triclinic Ba16Hf8S35 [P1]; HSE06; theoretical lowest direct bandgap 1.09 eV
monoclinic GdNiO2 [C2/m]; r2SCAN+U; maximum local magnetic moment 6.85 μB; μ_0M_s 0.00 T; FM stabilisation energy against the most favourable competing order -7 meV per magnetic atom
cubic Hg2Mn2O7 [Fd-3m]; r2SCAN; total magnetic moment per atom 0.36 μ_B/atom
tetragonal CsRh2Sb2 [I4/mmm]; r2SCAN+rVV10; mean atomic volume 27.4 Å^3/atom